DFT results

tetragonal O2Zr, Au_Zr, 1/16 substitution by r²SCAN+D3(BJ)-ATM → net spin moment of the cell 1 μB, largest spin moment on one atom 0.355 μB
As2K3Na2Rb (P3m1, #156), neutral V_Rb, 32 atoms/cell by r²SCAN → net spin moment of the cell 0.999 μB, largest spin moment on one atom 0.112 μB
Al4InN8Sc3 (Pm, #6), O_N (site 3 of 8), 6.25% O doping by v2-sregTM (remark: doubtful: the moment doesn't fit the electron count, so bands are partly filled on this k-mesh) → net spin moment of the cell 0.873 μB, largest spin moment on one atom 0.213 μB
L21 AlCu2Mn, Si_Al, 25% Si doping by HSE06 → net spin moment of the cell 17.01 μB, largest spin moment on one atom 4.319 μB
MoSe2Te2W (P-3m1, #164), vanadium at the W position, 1/6 substitution by r²SCAN (remark: doubtful) → net spin moment of the cell 0.269 μB, largest spin moment on one atom 0.299 μB
Al6Co2Cu3Ni (Cm, #8), Pd_Cu (site 2 of 3), 1/9 substitution by BEEF-vdW (remark: doubtful) → net spin moment of the cell 1.693 μB, largest spin moment on one atom 0.360 μB
InN3Sc2 (C2/c, #15), neutral V_Sc (site 1 of 2), 36 atoms/cell by PBEsol (remark: doubtful: the moment doesn't fit the electron count, so bands are partly filled on this k-mesh) → net spin moment of the cell 0.557 μB, largest spin moment on one atom 0.090 μB
β-Mg2Si, Zr_Mg, 6.25% Zr doping by r²SCAN+D3(BJ) (remark: doubtful: the moment doesn't fit the electron count, so bands are partly filled on this k-mesh) → net spin moment of the cell 1.617 μB, largest spin moment on one atom 0.519 μB
hexagonal perovskite Ba5O15Ta4, Na_Ba (site 1 of 3), 1/5 substitution by HISS (remark: doubtful) → net spin moment of the cell 1 μB
NiO6Ta2 (P42/mnm, #136), Te_Ta, 1/8 substitution by r²SCAN (remark: doubtful: the moment doesn't fit the electron count, so bands are partly filled on this k-mesh) → net spin moment of the cell 7.667 μB, largest spin moment on one atom 1.687 μB
CaO5V2 (Pmmn, #59), Mn_V, 1/8 substitution by PBEsol (remark: doubtful: the moment doesn't fit the electron count, so bands are partly filled on this k-mesh) → net spin moment of the cell 3.148 μB, largest spin moment on one atom 2.926 μB
SeZn (Cm, #8), Cu_Zn (site 3 of 6), 1/18 substitution by PBEsol (remark: doubtful) → net spin moment of the cell 0.332 μB, largest spin moment on one atom 0.093 μB
La2O6ScY (R3, #146), Sr_La (site 2 of 2), 1/6 substitution by r²SCAN → net spin moment of the cell 1 μB, largest spin moment on one atom 0.155 μB
wadsleyite-type O4SiZn2, Nb_Si, 1/4 substitution by PBEsol (remark: doubtful: the moment doesn't fit the electron count, so bands are partly filled on this k-mesh) → net spin moment of the cell 0.780 μB, largest spin moment on one atom 0.513 μB
CuBiHfS4 (Imma), Ta substituting for Hf, 1 in 4 by r²SCAN+D3(BJ)-ATM (remark: doubtful) → net spin moment of the cell 0.111 μB, largest spin moment on one atom 0.066 μB
InN8Sc4Y3 (Cm, #8), neutral V_Sc (site 1 of 4), 32 atoms/cell by HSE06 (remark: doubtful) → net spin moment of the cell 3 μB
double perovskite Ca2FeO6Sb, Mn_Fe, 1/4 substitution by r²SCAN+rVV10 (remark: not the ground state) → net spin moment of the cell 19 μB, largest spin moment on one atom 4.065 μB
palmierite-type O8Sr3V2, Na_V, 1/4 substitution by LDA → net spin moment of the cell 4 μB, largest spin moment on one atom 0.981 μB
InNbO4 (P2/c, #13), Se_In, 1/4 substitution by r²SCAN → net spin moment of the cell 1 μB
Bi2Sb2Se3Te3, neutral Bi_Te (3-fold site) in a sheet, 20 atoms/cell by HSE06 → net spin moment of the cell 1 μB, largest spin moment on one atom 0.227 μB
galena (PbS) (Fm-3m), Ir substituting for Pb, 6.25% Ir by RS-DDH (remark: doubtful) → net spin moment of the cell 1 μB, largest spin moment on one atom 0.298 μB
Al3In4P7 (R3m, #160), neutral V_In (site 4 of 4), 42 atoms/cell by r²SCAN+D4 (remark: doubtful) → net spin moment of the cell 1 μB
argutite (GeO2), Nb_Ge, 1/8 substitution by r²SCAN+D3(BJ) → net spin moment of the cell 1 μB, largest spin moment on one atom 0.529 μB
karrooite (MgO5Ti2) (Cmcm, #63), Ga_Mg, 16.7% Ga doping by PBEsol (remark: doubtful: the moment doesn't fit the electron count, so bands are partly filled on this k-mesh) → net spin moment of the cell 0.709 μB, largest spin moment on one atom 0.061 μB
Ca3Al3Si2NbO14 (P321), Pb substituting for Al, 1 in 6 by WC → net spin moment of the cell 0.999 μB, largest spin moment on one atom 0.127 μB
LuO6ScY2 (P-6m2, #187), neutral V_Y, 30 atoms/cell by r²SCAN → net spin moment of the cell 3 μB, largest spin moment on one atom 0.546 μB
Hf2S5Se3Zr2 (P3m1, #156), P_S (site 5 of 5), 1/15 substitution by r²SCAN+D3(BJ) (remark: doubtful) → net spin moment of the cell 0.125 μB, largest spin moment on one atom 0.042 μB
AmOBr, Y substituting for Am in a sheet, 12.5% Y by HSE06 → net spin moment of the cell 42 μB, largest spin moment on one atom 5.974 μB
LiNbO3-type GeO3Zn (R3c, #161), Fe_Zn, 1/8 substitution by optPBE-vdW → net spin moment of the cell 4.074 μB, largest spin moment on one atom 3.574 μB
β-BiKP2Se6, neutral Bi_Se (site 5 of 6), 40 atoms/cell by r²SCAN → net spin moment of the cell 1 μB, largest spin moment on one atom 0.284 μB
CdMgO4Zn2 (I-4, #82), N_O, 1/16 substitution by LDA → net spin moment of the cell 1 μB, largest spin moment on one atom 0.592 μB
Be2SSe4Zn3 (Cm, #8), neutral V_Be (next to 2 S and 2 Se), 30 atoms/cell by r²SCAN (remark: doubtful: the moment doesn't fit the electron count, so bands are partly filled on this k-mesh) → net spin moment of the cell 0.728 μB, largest spin moment on one atom 0.154 μB